DFT results

According to r²SCAN, NaCaCdInBr6 (R3) has an average high-frequency dielectric constant of 3.583 and an orientationally averaged refractive index in the long-wavelength limit of 1.893.

According to PBEsol+SOC, cubic rhenium trioxide (+1% axial strain in the [111] direction) has an electronic density of states near the Fermi level (within about 0.2 eV) of 0.219 states/eV per atom and a mean magnitude of the group velocity on the Fermi surface of 8.403 10⁵ m/s.

At the PBEsol+DMFT level, Pd<sub>2</sub>SO (Fmmm, orthorhombic) shows a computed band gap of 0.00 eV.

According to HSE, FeCu<sub>2</sub>Al<sub>4</sub> (I4/mmm, tetragonal) has a volume per atom of 13.8 Å³ per atom.

At the optB86b-vdW level, Sn<sub>3</sub>ZnSe<sub>4</sub> (Amm2, orthorhombic) (in the unit cell of Cd<sub>3</sub>ZnSe<sub>4</sub>) shows an electronic density of states near the Fermi level (within about 0.2 eV) of 0.249 states/eV per atom.

According to r²SCAN, Sc<sub>4</sub>Ni<sub>3</sub>PtSb<sub>4</sub> (P-43m, cubic) has a transverse sound velocity v<sub>t</sub> of the polycrystalline aggregate of 3.031 km/s and an elastic Debye temperature θ<sub>D</sub> of 372.4 K.

According to r2SCAN+D3(BJ)-ATM, NaGeCl<sub>3</sub> (R3c, rhombohedral) ((0001) plane strained biaxially by +1.5%) has a static k value of 5.1.

According to r²SCAN, MnRuCoAl (F-43m, cubic) has a bulk elastic modulus of 201 GPa.

At the LAK level, Ta<sub>3</sub>CN<sub>2</sub> (Amm2, orthorhombic) shows an electronic density of states near the Fermi level (within about 0.2 eV) of 0.205 states/eV per atom.

At the r²SCAN level, Mo<sub>2</sub>AsP (Imm2, orthorhombic) shows a mass density of 8.069 g/cc, a mean nearest-neighbour (NN) spacing of 2.480 angstrom, a unit-cell edge length a of 3.269 angstrom, a b-axis lattice constant of 3.272 angstrom, a c-axis lattice parameter of 11.46 angstrom and an avg. NN distance at the Mo site (6 neighbors) of 2.507 angstrom.

At the GGA-PBEsol level, BaCo<sub>2</sub>Si<sub>2</sub> (I4/mmm, tetragonal) shows an electronic density of states near the Fermi level (within about 0.2 eV) of 0.368 states/eV per atom, a G<sub>VRH</sub> of 51.33 GPa, a Young's modulus E in the Hill approximation of 126.2 GPa, an elastic stiffness coefficient c<sub>11</sub> of 164.2 GPa, an elastic stiffness coefficient c<sub>12</sub> of 60.61 GPa and an elastic stiffness coefficient c<sub>13</sub> of 54.28 GPa.

At the LDA level, pyroxene-type BiGaO<sub>3</sub> ((010) plane strained biaxially by +1.5%) shows a computed direct band gap of 1.883 eV.